HSE06 gives the (010) surface of IrIn2BiO8 (space group Cmmm) (6.9 Å film) (remark: not the ground state) a mean nearest-neighbour distance of 2.009 angstrom, a separation of the film's two opposite outermost atomic planes of 6.250 angstrom and a smallest interatomic separation of 1.893 angstrom.
r²SCAN gives the (010) surface of Mg4La2IrRh (space group Amm2) (8.3 Å film) a mean nearest-neighbour distance of 2.659 angstrom, a separation of the film's two opposite outermost atomic planes of 6.543 angstrom and a smallest interatomic separation of 2.376 angstrom.
PBEsol gives a film, in (110) orientation, of tin selenide (~8 Å thick, outermost Se replaced by S) a mean nearest-neighbour distance of 2.710 angstrom, a thickness excluding van der Waals radii of 6.277 angstrom and a nearest-neighbour distance from a substitution site to the rest of the slab of 2.659 angstrom.
r²SCAN gives the Ti4Nb2CN5 (100) surface (space group C2/m) (film 4.5 angstroms in thickness) a mean nearest-neighbour distance of 2.077 angstrom, a separation of the film's two opposite outermost atomic planes of 3.007 angstrom and a smallest interatomic separation of 2.010 angstrom.
r²SCAN gives the (100) surface of RbCrI3 (space group C2/m) (6.8 Å film) (remark: doubtful: the cell's symmetry or starting geometry may have kept it from a lower structure) a mean nearest-neighbour distance of 3.025 angstrom, a separation of the film's two opposite outermost atomic planes of 4.232 angstrom and a smallest interatomic separation of 2.771 angstrom.
r²SCAN gives the Ca5Au4Ge (110) surface (space group P4/mmm) (film 5.0 angstroms in thickness) a mean nearest-neighbour distance of 2.934 angstrom, a separation of the film's two opposite outermost atomic planes of 2.816 angstrom and a smallest interatomic separation of 2.921 angstrom.
r²SCAN gives the cadmium telluride (110) surface (space group P42/mnm) (film 8.4 angstroms in thickness) a mean nearest-neighbour distance of 2.721 angstrom, a separation of the film's two opposite outermost atomic planes of 7.418 angstrom and a smallest interatomic separation of 2.692 angstrom.
r²SCAN gives the tungsten dioxide (110) surface (space group Fm-3m) (film 13.8 angstroms in thickness) a mean nearest-neighbour distance of 2.059 angstrom, a separation of the film's two opposite outermost atomic planes of 12.40 angstrom and a smallest interatomic separation of 2.002 angstrom.
r²SCAN gives the yttrium hexaboride (110) surface (space group Pm-3m) (film 14.4 angstroms in thickness) a mean nearest-neighbour distance of 1.829 angstrom, a separation of the film's two opposite outermost atomic planes of 13.31 angstrom and a smallest interatomic separation of 1.627 angstrom.
HSE06 gives the HfSnGe2O8 (010) surface (space group Imm2) (film 9.9 angstroms in thickness) a mean nearest-neighbour distance of 1.859 angstrom, a separation of the film's two opposite outermost atomic planes of 9.364 angstrom and a smallest interatomic separation of 1.743 angstrom.
r²SCAN gives the Heusler MgNi2In (110) surface (space group Fm-3m) (film 6.5 angstroms in thickness) a mean nearest-neighbour distance of 2.565 angstrom, a separation of the film's two opposite outermost atomic planes of 4.625 angstrom and a smallest interatomic separation of 2.449 angstrom.
PBEsol gives the (100) surface of EuFeO3 (space group Pnma) (5.3 Å film) (remark: not the ground state) a mean nearest-neighbour distance of 1.930 angstrom, a separation of the film's two opposite outermost atomic planes of 4.558 angstrom and a smallest interatomic separation of 1.757 angstrom.
PBEsol gives the Mn2FeGa (110) surface (space group Fm-3m) (film 4.1 angstroms in thickness) a mean nearest-neighbour distance of 2.442 angstrom, a separation of the film's two opposite outermost atomic planes of 2.223 angstrom and a smallest interatomic separation of 2.414 angstrom.
HSE06 gives the (010) surface of GaAlBAs3 (space group Cm) (3.8 Å film) a mean nearest-neighbour distance of 2.140 angstrom, a separation of the film's two opposite outermost atomic planes of 2.313 angstrom and a smallest interatomic separation of 1.989 angstrom.
r²SCAN gives the (110) surface of TiSnS4 (space group Imma) (7.5 Å film) a mean nearest-neighbour distance of 2.389 angstrom, a separation of the film's two opposite outermost atomic planes of 5.694 angstrom and a smallest interatomic separation of 2.317 angstrom.
r²SCAN+D3(BJ) gives a sheet of HfTaS2Se2 (space group Cm) (1 layer) a mean nearest-neighbour distance of 2.528 angstrom, a thickness excluding van der Waals radii of 3.096 angstrom, a unit-cell parameter a of 3.547 angstrom and a b lattice parameter of 6.172 angstrom.